| Formula | Case | Method | Remark | Result |
|---|---|---|---|---|
| bismuth-doped 4H-SiC (P6_3mc) containing 1.0×10²¹ cm⁻³ of substitutional Bi_C (2.08% of that sublattice) | periodic array of neutral dopants, site beside 4 Si (hexagonal), at the undoped r2SCAN lattice, a competing form, moved to the site beside 4 Si (quasi-cubic), site symmetry 3m | r²SCAN | not checked against measurements | energy with respect to the energetically favoured geometry of site symmetry 3m 0.08 eV; mean nearest-neighbour distance of bismuth 2.359 Å; shortest Bi nearest-neighbor distance 2.356 Å; longest Bi nearest-neighbor bond length 2.360 Å; off-centre displacement of bismuth 0.04 Å |
| tellurium-doped 4H-SiC (P6_3mc) containing 3.0×10²¹ cm⁻³ of substitutional Te_C (6.25% of that sublattice) | periodic array of neutral dopants, site beside 4 Si (hexagonal), at the undoped r2SCAN lattice, a competing form, moved to the site beside 4 Si (quasi-cubic), site symmetry 3m | r²SCAN | not checked against measurements | energy with respect to the energetically favoured geometry of site symmetry 3m 0.21 eV; mean nearest-neighbour distance of tellurium 2.353 Å; shortest Te nearest-neighbor distance 2.333 Å; longest Te nearest-neighbor bond length 2.360 Å; off-centre displacement of tellurium 0.03 Å |
| InGaZnO4 (R3m) with B on 25% of the Ga sites (3.1×10²¹ cm⁻³) | crystal with Ga and Zn in separate layers, periodic array of neutral dopants, at the undoped r2SCAN lattice, a competing form, site symmetry 3m | r²SCAN | not checked against measurements | energy with respect to the energetically favoured geometry of site symmetry 3m 0.48 eV; mean nearest-neighbour distance of boron 1.774 Å; shortest B nearest-neighbor distance 1.502 Å; longest B nearest-neighbor bond length 2.644 Å; off-centre displacement of boron 0.45 Å |
| nitrogen-doped 4H-SiC (P6_3mc) with [N_C] = 3.8×10²⁰ cm⁻³ (0.781% of that sublattice) | periodic array of neutral dopants, site beside 4 Si (hexagonal), at the undoped r2SCAN lattice, a competing form, moved to the site beside 4 Si (quasi-cubic), site symmetry 3m | r²SCAN | not checked against measurements | energy with respect to the energetically favoured geometry of site symmetry 3m 0.03 eV; mean nearest-neighbour distance of nitrogen 1.913 Å; shortest N nearest-neighbor distance 1.912 Å; longest N nearest-neighbor bond length 1.913 Å; off-centre displacement of nitrogen 0.00 Å |
| SiGe (F-43m) with N on 3.7% of the Ge sites (8.7×10²⁰ cm⁻³) | ordered alloy, periodic array of neutral dopants, at the undoped r2SCAN lattice, a competing form, site symmetry -43m | r²SCAN | not checked against measurements | energy with respect to the energetically favoured geometry of site symmetry 3m 0.22 eV; mean nearest-neighbour distance of nitrogen 2.070 Å; off-centre displacement of nitrogen 0.00 Å |
| 3C-SiC (F-43m) with N on 1.56% of the Si sites (7.6×10²⁰ cm⁻³) | periodic array of neutral dopants, at the undoped r2SCAN lattice, a competing form, site symmetry -43m | r²SCAN | not checked against measurements | energy with respect to the energetically favoured geometry of site symmetry 3m 0.41 eV; mean nearest-neighbour distance of nitrogen 1.748 Å; off-centre displacement of nitrogen 0.00 Å |
| gallium-doped 4H-SiC (P6_3mc) containing 1.0×10²¹ cm⁻³ of substitutional Ga_C (2.08% of that sublattice) | periodic array of neutral dopants, site beside 4 Si (hexagonal), at the undoped r2SCAN lattice, a competing form, moved to the site beside 4 Si (quasi-cubic), site symmetry 3m | r²SCAN | not checked against measurements | energy with respect to the energetically favoured geometry of site symmetry 3m 0.01 eV; mean nearest-neighbour distance of gallium 2.167 Å; shortest Ga nearest-neighbor distance 2.142 Å; longest Ga nearest-neighbor bond length 2.175 Å; off-centre displacement of gallium 0.04 Å; magnetic moment per dopant atom 1 μ_B |
| germanium-doped 4H-SiC (P6_3mc) containing 1.3×10²¹ cm⁻³ of substitutional Ge_Si (2.78% of that sublattice) | periodic array of neutral dopants, site beside 4 C (hexagonal), at the undoped r2SCAN lattice, a competing form, moved to the site beside 4 C (quasi-cubic), site symmetry 3m | r²SCAN | not checked against measurements | energy with respect to the energetically favoured geometry of site symmetry 3m 0.03 eV; mean nearest-neighbour distance of germanium 1.953 Å; shortest Ge nearest-neighbor distance 1.951 Å; longest Ge nearest-neighbor bond length 1.957 Å; off-centre displacement of germanium 0.01 Å |
| 4H-SiC (P63mc) with In on 6.25% of the Si sites (3.0×10²¹ cm⁻³) | periodic array of neutral dopants, site beside 4 C (hexagonal), at the undoped r2SCAN lattice, a competing form, moved to the site beside 4 C (quasi-cubic), site symmetry 3m | r²SCAN | not checked against measurements | energy with respect to the energetically favoured geometry of site symmetry 3m 0.05 eV; mean nearest-neighbour distance of indium 2.098 Å; shortest In nearest-neighbor distance 2.084 Å; longest In nearest-neighbor bond length 2.102 Å; off-centre displacement of indium 0.06 Å |
| phosphorus-doped 4H-SiC (P6_3mc) with [P_Si] = 3.8×10²⁰ cm⁻³ (0.781% of that sublattice) | periodic array of neutral dopants, site beside 4 C (quasi-cubic), at the undoped r2SCAN lattice, a competing form, moved to the site beside 4 C (hexagonal), site symmetry 3m | r²SCAN | not checked against measurements | energy with respect to the energetically favoured geometry of site symmetry 3m 0.04 eV; mean nearest-neighbour distance of phosphorus 1.827 Å; shortest P nearest-neighbor distance 1.824 Å; longest P nearest-neighbor bond length 1.835 Å; off-centre displacement of phosphorus 0.00 Å |
| aluminum-doped 4H-SiC (P6_3mc) with [Al_C] = 7.6×10²⁰ cm⁻³ (1.56% of that sublattice) | periodic array of neutral dopants, site beside 4 Si (hexagonal), at the undoped r2SCAN lattice, a competing form, moved to the site beside 4 Si (quasi-cubic), site symmetry 3m | r²SCAN | not checked against measurements | energy with respect to the energetically favoured geometry of site symmetry 3m 0.00 eV; mean nearest-neighbour distance of aluminum 2.200 Å; shortest Al nearest-neighbor distance 2.173 Å; longest Al nearest-neighbor bond length 2.209 Å; off-centre displacement of aluminum 0.05 Å; magnetic moment per dopant atom 1 μ_B |